| crystal | space group | system | method | remark | result |
|---|---|---|---|---|---|
| Hf3Fe2Si4 | C2/m, monoclinic | - | HSE06 | - | density of states within about 0.2 eV of the Fermi energy 0.247 states/eV per atom |
| Nb2Ta2Ti (100) surface | C2/m, monoclinic | 6.7 Å film | HSE06 | - | density of states within about 0.2 eV of the Fermi energy 0.956 states/eV per atom |
| RhIr2La4 (110) surface | C2/m, monoclinic | 12.2 Å film | HSE12s | - | density of states within about 0.2 eV of the Fermi energy 0.606 states/eV per atom |
| Pd8Nb (100) surface | I4/mmm, tetragonal | 16.5 Å film | r2SCAN | - | density of states within about 0.2 eV of the Fermi energy 0.834 states/eV per atom |
| NbCrS5 | P21/m | sheet, 1 layer | r²SCAN+rVV10 | - | density of states within about 0.2 eV of the Fermi energy 0.292 states/eV per atom; spin polarisation near the Fermi level 60.64 %; max. atomic spin moment ms 2.647 μ_B |
| Tm | - | slab cut parallel to the (001) plane, about 8 Å thick, with Zr for the outermost Tm | PBEsol+U | doubtful | density of states within about 0.2 eV of the Fermi energy 2.130 states/eV per atom; spin polarisation near the Fermi level 11.22 % |
| ZrIrNiAl | F-43m | (110) surface, 4.4 Å film | LDA | - | density of states within about 0.2 eV of the Fermi energy 0.875 states/eV per atom |
| Cu2PtFe (110) surface | P4mm, tetragonal | 5.7 Å film | LDA | - | density of states within about 0.2 eV of the Fermi energy 0.686 states/eV per atom; spin polarisation near the Fermi level -42.76 %; max. atomic spin moment ms 3.061 μ_B |
| TiGe2 | - | slab cut parallel to the (0001) plane, about 11 Å thick, with Hf for the outermost Ti | HSE06 | - | density of states within about 0.2 eV of the Fermi energy 0.354 states/eV per atom |
| BiSn2Zn (11-20) surface | R3m, rhombohedral | 8.7 Å film | sX-LDA | doubtful | density of states within about 0.2 eV of the Fermi energy 0.436 states/eV per atom |
| Mo8W (101) surface | I4/mmm, tetragonal | 8.9 Å film | r2SCAN | - | density of states within about 0.2 eV of the Fermi energy 0.818 states/eV per atom |
| InAg (10-10) surface | P6/mmm, hexagonal | 8.2 Å film | r2SCAN | doubtful | density of states within about 0.2 eV of the Fermi energy 0.324 states/eV per atom |
| ZnPt2LaSi | P4/nmm, tetragonal | - | vdW-DF2 | - | density of states within about 0.2 eV of the Fermi energy 0.746 states/eV per atom |
| Ga2CuPd3 (110) surface | P4/mmm, tetragonal | 8.9 Å film | HSE06 | - | density of states within about 0.2 eV of the Fermi energy 0.295 states/eV per atom |
| Hf2Au3 | P4/nmm | (100) surface, 7.0 Å film | r²SCAN+SOC | - | density of states within about 0.2 eV of the Fermi energy 0.552 states/eV per atom |
| ZrScMg (110) surface | I4mm, tetragonal | 11.3 Å film | LDA | - | density of states within about 0.2 eV of the Fermi energy 1.256 states/eV per atom |
| W7Ag | Cmmm | - | LDA | - | density of states within about 0.2 eV of the Fermi energy 0.501 states/eV per atom |
| NbTiHf2N4 | R3m, rhombohedral | - | r2SCAN | - | density of states within about 0.2 eV of the Fermi energy 0.344 states/eV per atom |
| hcp Ba (0001) surface | P63/mmc, hexagonal | 3.6 Å film | HSE06 | - | density of states within about 0.2 eV of the Fermi energy 3.340 states/eV per atom |
| NbO (110) surface | Pm-3m, cubic | 6.9 Å film | PBEsol | - | density of states within about 0.2 eV of the Fermi energy 0.765 states/eV per atom |
| Rh5ScMg4 | P4/mmm, tetragonal | - | HSE06 | doubtful | density of states within about 0.2 eV of the Fermi energy 0.357 states/eV per atom |
| Co5Ta4 (100) surface | I4/mmm, tetragonal | 8.0 Å film | r2SCAN | - | density of states within about 0.2 eV of the Fermi energy 0.923 states/eV per atom |
| NiCoRu (100) surface | C2/m, monoclinic | 5.2 Å film | HSE06 | - | density of states within about 0.2 eV of the Fermi energy 0.470 states/eV per atom; spin polarisation near the Fermi level -28.46 %; max. atomic spin moment ms 2.176 μ_B |
| Sr3Zn2Sn4 | C2/m | - | r²SCAN+D3(BJ)-ATM | - | density of states within about 0.2 eV of the Fermi energy 0.216 states/eV per atom |